DFT results

the reaction Rh(C2H4)2(acac)* → Rh(C2H4)2* + acac* on Rh(111) precovered with 7.6 CO per nm², 1.57 nm² cell, acac: acetylacetonate by rev-vdW-DF2 (remark: the barrier may be far too high, as the path may not begin at the reactant's lowest pose; DFT didn't follow the whole path) → Rh-O bond length in the transition state (breaking bond) 3.54 Å, ν$_{imag}$ of the transition state (magnitude, slab frozen) 129 1/cm, net charge on the adsorbate at the saddle point (Bader partitioning) 0.19 e, zero-point vibrational energy correction to the forward reaction barrier -0.04 eV